Relaxed structures from a DFT study of Si on As's site at the Al core of the 30° Shockley partial in AlAs (F-43m)

They can include metastable forms and reference structures, such as a clean host or a free molecule. Learned potentials proposed many of the starting structures, and made any amorphous part.

The defect in the perfect supercell (Al288As287Si, charge +1, net moment 0.8 μB), relaxed in r2SCAN with forces of up to 0.11 eV/Å left:
576
Lattice="20.8685 -19.675 0 20.8685 19.675 0 0 0 16.0646" pbc="T T T"
As 20.872 -17.213 0
Al 23.191 -16.394 0
As 16.231 -13.939 0
As 23.187 -13.935 0
Al 18.55 -13.119 0.001
Al 25.504 -13.116 0.001
As 11.594 -10.661 -0.001
As 18.547 -10.658 0
As 25.501 -10.657 0.001
Al 13.912 -9.841 0
Al 20.866 -9.837 0.001
Al 27.817 -9.836 0.003
As 13.911 -7.379 -0.001
As 20.863 -7.377 0
As 27.814 -7.378 0.002
Al 9.276 -6.56 0
Al 16.23 -6.558 0
Al 23.182 -6.558 0.001
Al 30.128 -6.551 0.007
As 9.277 -4.098 0
As 16.229 -4.096 -0.001
As 23.18 -4.098 0
As 30.123 -4.093 0.016
As 37.129 -4.085 0.006
Al 4.644 -3.278 0
Al 11.594 -3.278 0
Al 18.547 -3.277 0
Al 25.499 -3.281 0
As 4.642 -0.818 0
As 11.595 -0.816 0
As 18.548 -0.816 -0.001
As 25.502 -0.821 0
As 32.462 -0.835 0.003
As 39.428 -0.816 0.001
Al 0.008 0.002 0.001
Al 6.959 0.002 0.001
Al 13.912 0.004 -0.001
Al 20.867 0.002 0
Al 27.822 -0.005 -0.001
As 6.958 2.463 0
As 13.912 2.468 -0.001
As 20.868 2.462 0
As 27.822 2.456 0
As 34.782 2.451 0
Al 9.275 3.283 0.001
Al 16.231 3.285 -0.001
Al 23.187 3.28 0
Al 30.141 3.269 0
Al 37.102 3.272 0
As 9.275 5.746 0.001
As 16.232 5.749 -0.001
As 23.187 5.74 0
As 30.143 5.732 -0.001
Al 11.591 6.565 0.001
Al 18.554 6.564 -0.001
Al 25.505 6.558 0
Al 32.461 6.551 0
As 11.592 9.034 0.001
As 18.553 9.024 -0.001
As 25.507 9.018 0
Al 13.91 9.848 -0.001
Al 20.873 9.842 0
Al 27.825 9.835 0
As 13.913 12.324 0
As 20.873 12.301 0
As 27.827 12.296 0
Al 16.241 13.132 0.002
Al 23.192 13.12 0
As 23.195 15.579 0
Al 18.57 16.398 0.008
Al 19.712 -16.396 2.008
As 19.709 -13.936 2.009
As 26.665 -13.935 2.009
Al 15.072 -13.12 2.009
Al 22.027 -13.116 2.009
As 15.071 -10.659 2.008
As 22.024 -10.657 2.009
As 28.981 -10.654 2.009
Al 17.389 -9.838 2.008
Al 24.342 -9.837 2.009
Al 31.297 -9.83 2.013
As 10.435 -7.38 2.007
As 17.387 -7.377 2.008
As 24.339 -7.378 2.009
As 31.3 -7.371 2.009
Al 12.752 -6.56 2.008
Al 19.706 -6.557 2.009
Al 26.655 -6.558 2.011
Al 33.619 -6.55 2.018
As 5.802 -4.099 2.008
As 12.753 -4.098 2.007
As 19.704 -4.096 2.008
As 26.648 -4.099 2.014
As 33.62 -4.092 2.032
Al 8.118 -3.279 2.008
Al 15.07 -3.277 2.007
Al 22.023 -3.278 2.008
Al 28.964 -3.283 2.016
Al 35.943 -3.286 2.005
As 1.166 -0.818 2.009
As 8.118 -0.818 2.008
As 15.071 -0.815 2.007
As 22.024 -0.818 2.008
As 28.979 -0.822 2.01
As 35.944 -0.823 2.009
Al 3.483 0.002 2.009
Al 10.435 0.002 2.008
Al 17.389 0.004 2.007
Al 24.343 0 2.008
Al 31.3 -0.012 2.01
Al 38.262 -0.002 2.007
As 3.481 2.461 2.008
As 10.435 2.464 2.008
As 17.39 2.466 2.007
As 24.344 2.459 2.008
As 31.303 2.454 2.007
As 38.261 2.458 2.009
Al 5.798 3.281 2.009
Al 12.752 3.283 2.008
Al 19.71 3.283 2.008
Al 26.663 3.277 2.007
Al 33.622 3.27 2.009
As 12.752 5.748 2.008
As 19.71 5.743 2.007
As 26.664 5.737 2.008
As 33.622 5.734 2.007
Al 8.113 6.561 2.011
Al 15.07 6.565 2.006
Al 22.029 6.561 2.008
Al 28.982 6.553 2.008
As 15.073 9.031 2.007
As 22.03 9.02 2.008
As 28.985 9.014 2.007
Al 17.395 9.844 2.008
Al 24.348 9.839 2.008
Al 31.302 9.833 2.008
As 17.396 12.302 2.009
As 24.35 12.297 2.008
Al 19.716 13.121 2.009
Al 26.668 13.116 2.008
As 19.726 15.579 2.014
Al 22.041 16.398 2.011
As 20.87 -17.215 4.016
Al 23.188 -16.395 4.016
As 16.231 -13.937 4.016
As 23.186 -13.935 4.016
Al 18.55 -13.116 4.016
Al 25.504 -13.115 4.017
As 11.594 -10.66 4.015
As 18.548 -10.656 4.016
As 25.503 -10.656 4.016
Al 13.912 -9.839 4.016
Al 20.866 -9.836 4.016
Al 27.82 -9.835 4.017
As 13.911 -7.378 4.016
As 20.863 -7.377 4.017
As 27.82 -7.376 4.017
Al 9.276 -6.561 4.016
Al 16.229 -6.557 4.016
Al 23.181 -6.557 4.017
Al 30.138 -6.555 4.018
As 9.278 -4.1 4.016
As 16.228 -4.096 4.015
As 23.176 -4.098 4.018
As 30.138 -4.096 4.019
As 37.105 -4.096 4.017
Al 4.644 -3.279 4.017
Al 11.594 -3.279 4.016
Al 18.546 -3.276 4.016
Al 25.493 -3.279 4.02
Al 32.459 -3.282 4.027
As 4.641 -0.819 4.016
As 11.595 -0.817 4.016
As 18.547 -0.815 4.016
As 25.5 -0.819 4.017
As 32.462 -0.82 4.019
As 39.422 -0.819 4.016
Al 0.004 0.001 4.016
Al 6.958 0.001 4.017
Al 13.911 0.003 4.015
Al 20.866 0.003 4.016
Al 27.819 -0.002 4.017
Al 34.782 -0.005 4.015
As 6.957 2.46 4.016
As 13.912 2.465 4.015
As 20.867 2.463 4.016
As 27.822 2.458 4.016
As 34.782 2.457 4.017
Al 9.274 3.281 4.017
Al 16.23 3.284 4.014
Al 23.186 3.281 4.016
Al 30.14 3.273 4.017
Al 37.101 3.278 4.016
As 9.274 5.741 4.017
As 16.23 5.747 4.014
As 23.187 5.74 4.016
As 30.144 5.735 4.015
Al 11.59 6.562 4.018
Al 18.551 6.562 4.016
Al 25.505 6.558 4.016
Al 32.462 6.553 4.016
As 11.592 9.022 4.017
As 18.552 9.022 4.016
As 25.507 9.017 4.016
Al 13.911 9.841 4.019
Al 20.872 9.84 4.016
Al 27.825 9.834 4.016
As 13.916 12.299 4.02
As 20.873 12.299 4.016
As 27.827 12.294 4.016
Al 16.235 13.121 4.017
Al 23.192 13.118 4.017
As 23.197 15.577 4.018
Al 18.556 16.397 4.016
Al 19.711 -16.395 6.024
As 19.709 -13.935 6.024
As 26.664 -13.935 6.024
Al 15.072 -13.117 6.024
Al 22.027 -13.115 6.024
As 15.071 -10.657 6.024
As 22.025 -10.656 6.024
As 28.982 -10.655 6.024
Al 10.435 -9.841 6.024
Al 17.389 -9.836 6.024
Al 24.343 -9.836 6.024
Al 31.299 -9.833 6.024
As 10.435 -7.38 6.024
As 17.387 -7.376 6.024
As 24.341 -7.377 6.024
As 31.301 -7.375 6.024
Al 12.753 -6.559 6.024
Al 19.705 -6.556 6.024
Al 26.659 -6.557 6.024
Al 33.62 -6.556 6.024
As 5.804 -4.1 6.024
As 12.753 -4.098 6.024
As 19.701 -4.096 6.024
As 26.657 -4.098 6.024
As 33.624 -4.098 6.024
Al 8.12 -3.28 6.024
Al 15.07 -3.276 6.024
Al 22.019 -3.276 6.024
Al 28.975 -3.281 6.024
Al 35.943 -3.28 6.024
As 1.163 -0.818 6.024
As 8.118 -0.82 6.024
As 15.07 -0.815 6.024
As 22.023 -0.817 6.024
As 28.981 -0.82 6.024
As 35.942 -0.82 6.024
Al 3.481 0.001 6.024
Al 10.435 0.001 6.024
Al 17.388 0.005 6.024
Al 24.342 0.002 6.024
Al 31.299 -0.002 6.024
Al 38.261 0 6.024
As 3.48 2.46 6.024
As 10.435 2.461 6.024
As 17.389 2.467 6.024
As 24.344 2.461 6.024
As 31.303 2.458 6.024
As 38.261 2.459 6.024
Al 5.797 3.28 6.024
Al 12.751 3.282 6.024
Al 19.709 3.283 6.024
Al 26.662 3.278 6.024
Al 33.622 3.276 6.024
As 12.752 5.743 6.024
As 19.709 5.743 6.024
As 26.665 5.738 6.024
As 33.623 5.736 6.024
Al 8.113 6.561 6.024
Al 15.07 6.562 6.024
Al 22.029 6.56 6.024
Al 28.983 6.553 6.024
As 15.074 9.021 6.024
As 22.03 9.019 6.024
As 28.986 9.014 6.024
Al 17.393 9.842 6.024
Al 24.349 9.838 6.024
As 17.395 12.3 6.024
As 24.351 12.296 6.024
Al 19.715 13.12 6.024
Al 26.669 13.115 6.024
As 19.716 15.578 6.024
Al 22.034 16.398 6.024
As 20.871 -17.214 8.031
Al 23.189 -16.394 8.032
As 16.232 -13.937 8.031
As 23.187 -13.935 8.032
Al 18.55 -13.116 8.031
Al 25.504 -13.115 8.031
As 11.594 -10.66 8.033
As 18.548 -10.656 8.032
As 25.503 -10.656 8.032
Al 13.912 -9.839 8.032
Al 20.866 -9.836 8.031
Al 27.82 -9.835 8.031
As 13.911 -7.378 8.032
As 20.863 -7.376 8.032
As 27.82 -7.376 8.031
Al 9.276 -6.561 8.032
Al 16.229 -6.556 8.032
Al 23.181 -6.557 8.031
Al 30.138 -6.555 8.03
As 9.278 -4.099 8.032
As 16.228 -4.095 8.032
As 23.177 -4.098 8.03
As 30.138 -4.096 8.03
As 37.106 -4.095 8.031
Al 4.645 -3.278 8.03
Al 11.594 -3.279 8.032
Al 18.546 -3.275 8.033
Al 25.493 -3.278 8.029
Al 32.459 -3.281 8.022
As 4.642 -0.819 8.031
As 11.595 -0.817 8.032
As 18.547 -0.814 8.032
As 25.501 -0.819 8.031
As 32.462 -0.82 8.029
As 39.422 -0.818 8.031
Al 0.004 0.002 8.032
Al 6.959 0.001 8.031
Al 13.912 0.003 8.032
Al 20.866 0.003 8.033
Al 27.819 -0.001 8.031
Al 34.782 -0.004 8.032
As 6.958 2.461 8.032
As 13.912 2.466 8.032
As 20.867 2.463 8.032
As 27.822 2.459 8.032
As 34.783 2.457 8.031
Al 9.274 3.281 8.031
Al 16.23 3.285 8.034
Al 23.186 3.281 8.033
Al 30.141 3.274 8.031
Al 37.101 3.278 8.031
As 9.274 5.742 8.031
As 16.231 5.747 8.034
As 23.187 5.74 8.032
As 30.144 5.735 8.034
Al 11.59 6.563 8.03
Al 18.552 6.563 8.033
Al 25.506 6.558 8.033
Al 32.462 6.554 8.032
As 11.593 9.023 8.031
As 18.552 9.022 8.032
As 25.507 9.017 8.032
Al 13.911 9.842 8.03
Al 20.872 9.841 8.032
Al 27.826 9.835 8.032
As 13.916 12.299 8.029
As 20.874 12.299 8.031
As 27.828 12.295 8.032
Al 16.235 13.121 8.031
Al 23.193 13.119 8.031
As 23.197 15.577 8.029
Al 18.556 16.397 8.031
Al 19.712 -16.395 10.04
As 19.709 -13.935 10.039
As 26.665 -13.934 10.039
Al 15.072 -13.12 10.039
Al 22.028 -13.115 10.039
As 15.071 -10.658 10.04
As 22.025 -10.656 10.04
As 28.981 -10.653 10.039
Al 10.434 -9.841 10.04
Al 17.39 -9.837 10.04
Al 24.342 -9.836 10.039
Al 31.297 -9.83 10.035
As 10.435 -7.38 10.041
As 17.388 -7.376 10.04
As 24.339 -7.377 10.039
As 31.3 -7.37 10.039
Al 12.753 -6.559 10.04
Al 19.706 -6.556 10.04
Al 26.656 -6.557 10.038
Al 33.619 -6.549 10.031
As 5.802 -4.098 10.04
As 12.753 -4.097 10.041
As 19.704 -4.096 10.04
As 26.648 -4.098 10.034
As 33.62 -4.091 10.017
Al 8.119 -3.279 10.04
Al 15.07 -3.277 10.041
Al 22.023 -3.277 10.04
Al 28.965 -3.282 10.032
Al 35.943 -3.285 10.043
As 1.166 -0.817 10.038
As 8.118 -0.818 10.04
As 15.071 -0.814 10.04
As 22.025 -0.818 10.04
As 28.979 -0.821 10.038
As 35.944 -0.822 10.039
Al 3.483 0.003 10.039
Al 10.435 0.002 10.04
Al 17.39 0.005 10.041
Al 24.344 0.001 10.041
Al 31.3 -0.012 10.038
Al 38.263 -0.002 10.04
As 3.481 2.462 10.039
As 10.435 2.464 10.04
As 17.39 2.466 10.041
As 24.345 2.46 10.04
As 31.303 2.455 10.041
As 38.262 2.459 10.039
Al 5.798 3.281 10.039
Al 12.752 3.284 10.04
Al 19.71 3.283 10.041
Al 26.663 3.278 10.041
Al 33.622 3.271 10.039
As 12.752 5.748 10.04
As 19.71 5.743 10.04
As 26.665 5.737 10.04
As 33.622 5.734 10.04
Al 8.113 6.562 10.037
Al 15.07 6.566 10.043
Al 22.03 6.562 10.04
Al 28.983 6.554 10.041
As 15.073 9.032 10.041
As 22.03 9.02 10.04
As 28.985 9.015 10.041
Al 17.395 9.845 10.04
Al 24.349 9.839 10.04
As 17.396 12.303 10.038
As 24.35 12.298 10.04
Al 19.717 13.122 10.039
Al 26.668 13.117 10.04
As 19.726 15.58 10.033
Al 22.041 16.399 10.036
As 20.873 -17.212 12.047
Al 23.191 -16.393 12.047
As 16.231 -13.939 12.048
As 23.187 -13.934 12.048
Al 18.55 -13.118 12.047
Al 25.505 -13.115 12.047
As 11.594 -10.661 12.049
As 18.547 -10.657 12.048
As 25.501 -10.656 12.048
Al 13.912 -9.841 12.048
Al 20.866 -9.837 12.048
Al 27.818 -9.835 12.045
As 13.912 -7.378 12.048
As 20.864 -7.377 12.048
As 27.814 -7.377 12.046
Al 9.276 -6.56 12.048
Al 16.23 -6.558 12.048
Al 23.182 -6.557 12.048
Al 30.128 -6.55 12.042
As 9.277 -4.098 12.048
As 16.229 -4.096 12.048
As 23.181 -4.098 12.048
As 30.122 -4.092 12.032
As 37.129 -4.085 12.041
Al 4.644 -3.277 12.048
Al 11.594 -3.278 12.048
Al 18.547 -3.277 12.048
Al 25.499 -3.28 12.048
As 4.642 -0.817 12.047
As 11.595 -0.815 12.048
As 18.548 -0.815 12.048
As 25.503 -0.82 12.048
As 32.462 -0.833 12.044
As 39.429 -0.816 12.046
Al 0.009 0.003 12.047
Al 6.959 0.002 12.048
Al 13.912 0.004 12.048
Al 20.868 0.002 12.049
Al 27.822 -0.005 12.049
As 6.958 2.464 12.048
As 13.913 2.468 12.048
As 20.868 2.462 12.048
As 27.822 2.456 12.048
As 34.782 2.451 12.048
Al 9.275 3.283 12.047
Al 16.231 3.285 12.049
Al 23.187 3.281 12.049
Al 30.141 3.269 12.049
Al 37.102 3.273 12.047
As 9.275 5.747 12.047
As 16.232 5.749 12.049
As 23.188 5.74 12.048
As 30.144 5.733 12.049
Al 11.592 6.565 12.047
Al 18.554 6.565 12.049
Al 25.506 6.559 12.048
Al 32.462 6.551 12.048
As 11.592 9.035 12.047
As 18.553 9.024 12.048
As 25.507 9.018 12.048
Al 13.91 9.849 12.05
Al 20.873 9.843 12.048
Al 27.825 9.836 12.048
As 13.913 12.326 12.049
As 20.873 12.301 12.048
As 27.827 12.296 12.048
Al 16.241 13.133 12.046
Al 23.192 13.12 12.048
As 23.195 15.579 12.047
Al 18.57 16.398 12.04
Al 32.467 -3.334 12.056
Al 34.781 -0.02 12.052
Al 19.716 -16.395 14.056
As 19.709 -13.935 14.056
As 26.665 -13.932 14.056
Al 15.072 -13.123 14.056
Al 22.029 -13.116 14.056
As 15.07 -10.66 14.056
As 22.024 -10.656 14.056
As 28.978 -10.65 14.056
Al 17.39 -9.839 14.056
Al 24.343 -9.836 14.056
Al 31.296 -9.834 14.056
As 10.435 -7.38 14.056
As 17.387 -7.378 14.056
As 24.34 -7.377 14.056
As 31.29 -7.361 14.056
Al 12.752 -6.56 14.056
Al 19.706 -6.558 14.056
Al 26.657 -6.557 14.056
Al 33.605 -6.534 14.057
As 5.802 -4.098 14.056
As 12.753 -4.097 14.056
As 19.705 -4.097 14.056
As 26.659 -4.098 14.056
Si 33.63 -4.04 14.056
Al 8.118 -3.278 14.056
Al 15.071 -3.277 14.056
Al 22.023 -3.278 14.057
Al 28.982 -3.289 14.056
Al 35.93 -3.313 14.056
As 1.166 -0.816 14.056
As 8.118 -0.817 14.056
As 15.071 -0.814 14.056
As 22.025 -0.818 14.056
As 28.981 -0.826 14.056
As 35.956 -0.819 14.056
Al 3.484 0.002 14.056
Al 10.435 0.003 14.056
Al 17.39 0.004 14.056
Al 24.345 0 14.057
Al 31.306 -0.025 14.057
Al 38.271 -0.002 14.056
As 31.303 2.447 14.056
As 3.481 2.462 14.056
As 10.435 2.467 14.056
As 17.39 2.466 14.056
As 24.345 2.459 14.056
As 38.264 2.462 14.056
Al 5.799 3.281 14.056
Al 12.753 3.285 14.056
Al 19.711 3.283 14.056
Al 26.663 3.277 14.056
Al 33.622 3.265 14.056
As 19.71 5.743 14.056
As 26.664 5.737 14.056
As 33.622 5.732 14.056
As 12.753 5.752 14.056
Al 8.114 6.561 14.056
Al 15.072 6.567 14.056
Al 22.03 6.561 14.056
Al 28.983 6.553 14.057
As 15.074 9.037 14.056
As 22.03 9.021 14.056
As 28.985 9.015 14.056
Al 17.398 9.849 14.056
Al 24.349 9.839 14.056
Al 31.302 9.833 14.056
As 17.395 12.308 14.056
As 24.35 12.299 14.056
Al 19.717 13.124 14.056
Al 26.668 13.117 14.056
As 19.721 15.582 14.056
Al 22.038 16.399 14.056
Al 32.467 -3.335 16.057
Al 34.781 -0.021 16.06
